Calculated properties

r2SCAN predicts that Sc₆SbP₂S₃ in C2/m has a resistivity–mean free path product along the worst axis of 31.2 ×10⁻¹⁶ Ω m².

r2SCAN gives Li₈N₂Te in I4₁md an EFG Vzz (N) of -2.07 ×10²¹ V/m², an electric field gradient asymmetry η at the nitrogen nucleus of 0.01, a modulus of the nitrogen nuclear quadrupole coupling e²Qq/h of 1.03 MHz, a highest-frequency N NQR line of 0.771 MHz, an EFG Vzz (Te) of 1.23 ×10²¹ V/m² and an electric field gradient asymmetry η at the tellurium nucleus of 0.54.

r2SCAN gives CaMnB4 in Pbam a mean Bader basin volume V_Bader of Ca of 10.6 Å3, a mean Bader basin volume V_Bader of Mn of 9.8 Å3 and a mean Bader basin volume V_Bader of B of 9.4 Å3.

r2SCAN predicts that Na₂MnInS₄ in P2/m has a magnetic moment of 0.5 μB/atom.

r2SCAN+rVV10 predicts that Sn₃GeTe₄ in R3m has an electron eff. mass (ab plane) of 0.44 mₑ and a c-axis electron effective mass of 0.29 mₑ.

r2SCAN gives Ti₂NiRu in P4/mmm a Ti–Ni nearest-neighbor distance of 2.61 Å and a Ti–Ru nearest-neighbor distance of 2.64 Å.

r2SCAN predicts that YMn2Ga2C in P4/mmm has an Y 4d orbital occupancy per atom of 2.1, an occupied Y 4d band centre relative to EF of -2.74 eV, a Mn 3d orbital occupancy per atom of 5.6, an occupied Mn 3d band centre relative to EF of -2.90 eV, a Ga 4s orbital occupancy per atom of 1.1 and an occupied Ga 4s band centre relative to EF of -7.28 eV.

r2SCAN predicts that Sc₅Ni₂Pd in I4/mcm has a free-carrier plasma energy without interband screening of 1.95 eV, a minimum unscreened ħω_p over polarizations of 1.85 eV, a lowest volume plasmon energy Ep of 12.09 eV, a plasmonic quality factor −ε1/ε2 at 633 nm of 0.19, a solar-weighted absorptance of an optically thick sample of 41 % and a T_lum (film thickness 10 nm) of 30 %.